Crystal & System & Theory & Remark & Result \\
\hline
C2H6* dissociation to C2H5* + H* at the (110) surface of tungsten & - & harmonic transition-state theory on RPBE//rev-vdW-DF2 & - & base-10 logarithm of the per-site reverse rate constant in s⁻¹ at 300 °C and unit coverages 3.2; log10 of the reactive sticking probability at 300 °C -10.8 \\
reaction RhCp(CO)2* + O* → Rh(CO)2* + cyclo[CH(O)CHCHCHCH]* on Rh(211) & - & harmonic transition-state theory on RPBE//rev-vdW-DF2 & the barrier may be far too high, as the path may not begin at the reactant's lowest pose & base-10 logarithm of the per-site reverse rate constant in s⁻¹ at 300 °C and unit coverages 2.8 \\
the reaction MoO(acac)2(OH)* + H* → MoO(acac)2* + H2O* on Mo(111) & acac: acetylacetonate & harmonic transition-state theory on rev-vdW-DF2 & this method missed its lab check on barriers; the barrier may be far too high, as the path may not begin at the reactant's lowest pose; only an estimate, as no saddle converged & base-10 logarithm of the per-site reverse rate constant in s⁻¹ at 300 °C and unit coverages -1.9 \\
the reaction SiHC(CH3)(NCH3)2* → SiC(CH3)(NCH3)2* + H* on Ni/Si-terminated NiSi(010) (axes b < a < c) & - & harmonic transition-state theory on optB88-vdW//rev-vdW-DF2 & the same calculation in rev-vdW-DF2 missed its lab check on barriers; the surface itself rearranges; a pose that displaces a surface atom is lower & base-10 logarithm of the per-site reverse rate constant in s⁻¹ at 300 °C and unit coverages 8.8 \\
elementary step Al(CH3CH(CH2)CH3)(Cp)* → Al(Cp)* + CH3CH(CH2)CH3* on the Al/Ir termination of IrAl(110) & - & harmonic transition-state theory on optB88-vdW//rev-vdW-DF2 & the same calculation in rev-vdW-DF2 missed its lab check on barriers; the barrier may be far too high, as the top wasn't joined to the reactant; no saddle, as the path falls straight to the products & base-10 logarithm of the per-site reverse rate constant in s⁻¹ at 300 °C and unit coverages 4.1 \\
dissociation of adsorbed SiH4 into adsorbed SiH3 and H on Cl-covered, Si-terminated tetragonal MoSi2(112) (4.8 Cl nm⁻²) & periodic surface cell of 1.24 square nanometres & harmonic transition-state theory on RPBE//rev-vdW-DF2 & the surface itself rearranges; the layer rearranges into a higher form than its reference, and a lower one may exist; the saddle has no imaginary mode on a rigid slab & base-10 logarithm of the per-site reverse rate constant in s⁻¹ at 300 °C and unit coverages 6.4 \\
the reaction AlH2(acac)* → AlH(acac)* + H* on Co(0001) & acac: acetylacetonate & harmonic transition-state theory on RPBE//rev-vdW-DF2 & - & base-10 logarithm of the per-site reverse rate constant in s⁻¹ at 300 °C and unit coverages -4.0; log10 of the reactive sticking probability at 300 °C -7.9 \\
decomposition of surface-bound Si3H8 to surface-bound SiH3SiHSiH3 and H on Si-terminated MnP-type RhSi(011) (b < a < c) bearing a Cl precoverage of 8.8 per nm² & periodic surface cell of 1.58 square nanometres & harmonic transition-state theory on rev-vdW-DF2 & this method missed its lab check on clean surfaces' barriers; an adsorbed state may be short-lived; the barrier may be far too high, as the path may not begin at the reactant's lowest pose; the layer rearranges into a higher form than its reference, and a lower one may exist; the barrier may be too low, as DFT didn't follow the whole path & base-10 logarithm of the per-site reverse rate constant in s⁻¹ at 300 °C and unit coverages -4.4 \\